First-principles data

rhombohedral Mg2P2Se6 (R-3), F_Se center, defect formation energy minimized over growth conditions / r²SCAN+rVV10 with HSE06 band edges / formation energy with Fermi level in mid gap: 1.01 eV
monoclinic NiPtS4 (P2/m) / r²SCAN+rVV10 / layer ionisation energy: 6.42 eV / layer electron affinity: 5.56 eV / layer thickness between outermost nuclei: 2.48 Å / layer spacing in the crystal: 5.49 Å / shortest contact between layers: 3.56 Å
huntite-type YSc3(BO3)4, (10-11) surface plane, O termination above O and B and, on the other side, 2 O termination above Sc / DFT-r2SCAN / mean surface energy: 0.92 J/m² / filled surface states above valence top: 0.80 eV / mean tensile surface stress averaged over directions: 1.6 N/m
Zn2SiO4-III (Pnma), O vacancy, site 4c at 0.39 0.25 0.86 / r²SCAN with HSE06 band edges (remark: further charges may be stable) / transition level above valence band (+2/0): 2.18 eV / transition level below conduction band (+2/0): 2.53 eV
ZrCuSiAs-type LaZnAsO, Se_As center / DFT-HSE06 / transition level above valence band (+1/0): 1.31 eV / transition level below conduction band (+1/0): 0.00 eV
orthorhombic MgTa2S4 (Imm2), (010) surface plane, a half-occupied layer of Mg termination above 2 S, from the bulk band edges / DFT-r2SCAN / electron affinity: 3.65 eV
beta-trisilicon tetranitride, (Hf_Si–Hf_Si) defect complex / DFT-HSE06 (remark: some electrons of Hf_Si–Hf_Si(-3) may be the host's own; some electrons of Hf_Si(-2) may be the host's own) / binding energy (positive if they attract) (Hf_Si(-2) + Hf_Si(-1) → Hf_Si–Hf_Si(-3)): -0.04 eV
Ag2Mo2O7 (P-1), interstitial H / r²SCAN with HSE06 band edges (remark: further charges may be stable) / transition level above valence band (+1/0): 2.27 eV / transition level below conduction band (+1/0): 0.82 eV
ScHfCoIr (F-43m), (100) surface, ending in half a plane of CoIr over ScHf / DFT-r2SCAN / surface energy: 2.42 J/m²
monoclinic AgZnInSe3 (Cm), Mg_In center, defect formation energy minimized over growth conditions / r²SCAN+rVV10 with HSE06 band edges (remark: further charges may be stable) / formation energy with Fermi level in mid gap: 0.28 eV
BaBe2Si2O7 (Pmn21), Ni on Be's site, in the growth that favours it most / r²SCAN with HSE06 band edges / formation energy with Fermi level at valence band top (charge -4): 27.05 eV
Cd8Te7Se (F-43m), Te vacancy, site 4a at 0 0 0, in the growth that favours it most / r²SCAN+rVV10 with HSE06 band edges (remark: further charges may be stable) / formation energy with Fermi level in mid gap: 1.49 eV
cubic Ca6SnO8 (Fm-3m) / DFT-r2SCAN / nearest neighbours (Sn–O): 2.10 Å / nearest neighbours (Ca–O): 2.38 Å
CaIrZn3 (P4/nmm), (001) surface, ending in Zn over 2 Ca and, on the other side, ending in Ir over 4 Zn / DFT-r2SCAN / mean surface energy: 1.22 J/m² / mean tensile surface stress averaged over directions: 0.6 N/m
rhombohedral Ba8IrPt3 (R-3m) / r²SCAN+rVV10 / layer strain when freed: 0.0 % / layer spacing in the crystal: 7.32 Å / shortest contact between layers: 4.78 Å
CuMg2InS4 (I-42m), Mg vacancy / DFT-HSE06 (remark: further charges may be stable) / transition level above valence band (+1/0): 0.03 eV / transition level below conduction band (+1/0): 2.37 eV / transition level above valence band (0/-1): 0.61 eV / transition level below conduction band (0/-1): 1.79 eV / transition level above valence band (-1/-2): 1.10 eV / transition level below conduction band (-1/-2): 1.30 eV
La2NiO4 (P42/ncm), (001) surface, ending in 2 O over 2 La / r²SCAN+U / moment within spheres of topmost atoms (Ni): 1.62 μB
hafnium zirconate, Mg diffusing interstitially, ordered ferroelectric, q = +2 / RPA+ on r²SCAN's orbitals (remark: this method missed its lab check) / migration barrier (along [1 0 0]): 2.33 eV
zinc-blende gallium monophosphide, P_i center, defect formation energy minimized over growth conditions / r²SCAN with HSE06 band edges / formation energy with Fermi level at valence band top (charge +3): 3.11 eV / formation energy with Fermi level at valence band top (charge +2): 3.14 eV / formation energy with Fermi level at valence band top (charge +1): 3.23 eV / formation energy with Fermi level at valence band top (charge 0): 3.88 eV / formation energy with Fermi level at valence band top (charge -1): 5.22 eV / formation energy with Fermi level at valence band top (charge -2): 7.93 eV
chalcopyrite-type zinc germanium diphosphide / DFT-r2SCAN / formation energy: -0.29 eV per atom; vs lab value: formation enthalpy -96.7 kJ/mol
RhI2Cl (C2/m) / r²SCAN+rVV10 / exfoliation energy: 14.0 meV/Å² / exfoliation energy: 65 meV/atom / exfoliation energy from a better stacking: 15.2 meV/Å²
monoclinic Zr3Fe (C2/m), (20-1) surface plane, Zr termination above ZrFe / DFT-r2SCAN / moment within spheres of topmost atoms (Fe): 0.96 μB
Ag2NiCr2S6 (C2/m), (100) surface, ending in S over 2 S, from the bulk band edges / DFT-r2SCAN / electron affinity: 5.52 eV
diamond cubic elemental silicon, (Al_Si–Ni_i) defect complex / DFT-r2SCAN (remark: at or just beyond a band edge in HSE06) / transition level above valence band (+1/0): -0.03 eV